DFT results

compound & space group & case & theory & remark & substitution energy [eV] \\
\hline
ordered Cd0.5Zn0.5Se0.25Te0.75 & P3m1 & Bi(Te) center (site 2 of 3), 1 in 12 & DFT-r2SCAN & - & 1.91 \\
PbB4O7 & Pmn2_1 & Ga(Pb) center, 1 in 4 & PET-OMat-S (machine-learned potential) & - & 1.45 \\
Hf2Te3 & R-3 & P(Te) center, 1 in 18 & DFT-PBEsol & - & -0.28 \\
Ti2HfGeO8 & Cm & Zr(Ti) center (5-fold site), 1 in 6 & DFT-r2SCAN & - & -0.93 \\
GaSiTe4 & I-4 & I(Te) center, 1 in 20 & DFT-PBEsol & - & -0.53 \\
ordered InTe0.25Se0.5S0.25 & Pm & Ge(In) center (site 4 of 8), 1 in 16 & HSE06+D3(BJ) & - & 1.79 \\
Ga2NiFe & P4/mmm & Si(Ga) center, 1 in 16 & DFT-PBEsol & - & -0.43 \\
orthorhombic ScLaO3 & - & Hf(Sc) center, 1 in 8 & DFT-PBEsol & - & 1.61 \\
Ag6SiSO8 & I4_1/amd & Zr(Ag) center (5-fold site), 1 in 12 & r2SCAN+D3(BJ) & - & -4.36 \\
SnSrO3 & R-3c & Pb(Sn) center, 1 in 8 & DFT-r2SCAN & - & 2.96 \\
Zn2Ta3N & P4_132 & Se(N) center, 1 in 4 & DFT-PBEsol & - & 4.57 \\
ZrSe2 & P6_3/mmc & I(Se) center (site 2 of 2), 1 in 24 & r2SCAN+D3(BJ) & - & -0.04 \\
CuAu-ordered InCuS2 & - & Ge(S) center, 1 in 16 & DFT (LDA) & doubtful: it includes the strain energy of another functional's geometry & 2.53 \\
ordered W0.75Mo0.25Se1.5Te0.5 & Cm & I(Te) center, 1 in 4 & DFT (LDA) & doubtful: it includes the strain energy of another functional's geometry & 0.56 \\
ordered Ge0.75Si0.25 & Pmma & Sb(Ge) center (site 1 of 3), 1 in 24 & r2SCAN+SOC & doubtful & 1.06 \\
NpOSe & P4/nmm & As(Se) center, 1 in 8 & PET-OMat-S (machine-learned potential) & - & 1.64 \\
PtSTe & Pm & Cl(S) center (site 3 of 4), 1 in 16 & r2SCAN+D3(BJ)+SOC & doubtful: it includes the strain energy of another functional's geometry & 0.04 \\
IrTa & Pmma & Mn(Ta) center (site 2 of 2), 1 in 12 & PET-OMat-S (machine-learned potential) & - & 0.52 \\
Zn2GeO4 & I4_1/amd & B(Ge) center, 1 in 4 & PET-OMat-S+D3(BJ) (machine-learned potential) & - & 1.49 \\
ferroelectric LiTaO3 & R3c & Sb substituting for Ta, 1 in 14 & PET-MAD-S 1.6 (machine-learned potential) & - & 5.66 \\
Co7Ti4Ge3Si3 & R3m & Ni(Co) center (12-fold site), 1 in 14 & r2SCAN+rVV10 & - & -0.03 \\
In2CuCa & Cmcm & Sr(Ca) center, 1 in 8 & DFT-HSE06 & - & 0.14 \\
CuMn2Ge2 & P2/c & As substituting for Ge (6-fold site), 1 in 12 & BEEF-vdW & doubtful: it includes the strain energy of another functional's geometry & 0.07 \\
TiCu6Al6 & C2/m & Zn substituting for Al (site 2 of 3), 1 in 12 & DFT-PBEsol & - & 0.38 \\